GaAlN2 (P4/mmm) (+2.4% biaxial strain in the (001) plane) was studied in DFT-PBEsol, where its out-of-plane strain ε⊥ for the (001) orientation equals -1.921 %.
Within DFT-PBEsol, β-Sn (I41/amd) (+1.6% biaxial strain in the (001) plane) is found to have an out-of-plane strain ε⊥ for the (001) orientation of -1.638 %.